Formula, Space group, Theory, Formation energy [eV per atom]
AlNb2TaCN3, #25, DFT-PBE, -0.80